Within HSE06, tetragonal Li2TaSbO6 (P4/m) is found to have a calculated band gap of 3.16 eV.
BaPbZrSnO6 (Pmm2) was studied in HSEsol, where its calculated band gap equals 4.45 eV.
Within PBE0@PBE, MgZnO2 (F-43m) is found to have a calculated band gap of 4.26 eV. Experimentally, Mg0.5Zn0.5O (alloy) has a band gap of 4.5 eV (film, metastable solid solution).
Within PBE, CaOsO2Se (P4/mmm) (at 9 GPa) is found to have a calculated band gap of 0.00 eV.